amorphous Ga-Zn oxide (Ga:Zn = 2:1), Zn atom (neighbours O at 1.98, 1.98, 2.06 and 2.15 Å; nearest metal Ga at 2.82 Å; 2.01 Å from the defect) at an O vacancy (charge +1; the missing O was bonded to 2 Ga and 1 Zn; nearest metals Ga at 1.6 Å, Zn at 2.0 Å, Ga at 2.5 Å, Zn at 2.9 Å and Ga at 3.1 Å)
functional: HSE06 on r2SCAN geometries
remark: a learned potential made the glass; this form is never the stable one in HSE06
s-like net spin within the atom's PAW radius: 0.010 electrons
p spin population ρ_p inside the atom's PAW sphere: 0.010 electrons
atomic d spin population ρ_d within the PAW radius: 0.010 electrons

amorphous InGaZnO4 of low density (5.24 g/cm³), In atom (neighbours O at 2.06, 2.10, 2.13, 2.16 and 2.33 Å; nearest metal Zn at 2.98 Å; 4.39 Å from the defect) at an O vacancy holding one H (charge 0; as H on metal; the missing O was bonded to 1 In, 1 Ga and 1 Zn; nearest metals Ga at 1.7 Å, Zn at 1.9 Å, Zn at 2.9 Å, In at 3.1 Å and In at 3.6 Å)
functional: r²SCAN
remark: a learned potential made the glass; it may ionize in a larger cell
s-like net spin within the atom's PAW radius: 0.011 electrons
p spin population ρ_p inside the atom's PAW sphere: 0.003 electrons
atomic d spin population ρ_d within the PAW radius: 0.001 electrons